Computed values

InGaZnO4 in a low-density amorphous state at 4.75 g/cm³, H atom (of a hydroxyl; nearest O at 0.966 and 2.33 Å; its O has Zn at 2.02 Å (which has 4 O), Zn at 2.16 Å (5 O), In at 2.31 Å (3 O)) at interstitial H (charge -1; as a hydroxyl; nearest metals Zn at 2.6 Å, Zn at 2.6 Å, In at 2.7 Å, Ga at 2.8 Å and Ga at 3.1 Å) by HSE06 on r2SCAN geometries (remark: such values missed their lab check, which had only other elements; a learned potential made the glass; metals trap two of the electrons, and in HSE06 such forms are almost never as stable as charge +1) => ²H C_Q 0.304 MHz, ηQ 0.04